First-principles data

According to RPBE ΔSCF on r²SCAN+rVV10 geometries, a surface W atom (bonded to 10 W, and to B of the adsorbate; level with the adsorbate-free surface's top heavy atom) beside the adsorbed product of the step B2H6 → H* + B2H5* (B2H6 dissociates at its B-H bond) on bare W(110) (coverage 0.88 per nm²) (remark: its lab check passed, but had no case like this; the product may have lower forms) has a W 4f7/2 core-level binding energy (CLBE, Fermi-level reference, aligned to one measured peak) of 31.14 eV and a W 4f7/2 CLS relative to the substrate component of -0.25 eV.